Calculated properties

Q: What does PET-MAD (on structures that it relaxed, not DFT) give for the LuNi3Ru3P4(100) surface (Pm)?
A: The barrier to splitting gaseous CO by a learned potential, which relaxed the structures is 1.42 eV and the barrier to splitting adsorbed CO by a learned potential, which relaxed the structures is 3.34 eV.